First-principles data

* tetragonal Nb2ZrHfO8 (I-4, tetragonal): SevenNet-0 (machine-learned potential) formation energy -2.86 eV per atom